First-principles data

Formula; Space group; Theory; Result
BaPdP; P-6m2; r2SCAN; resistivity at 300 K of a square wire 8 nm wide in r2SCAN 30.2 μΩ cm
H2Si2O3; #183; r2SCAN; energy of formation -1.90 eV per atom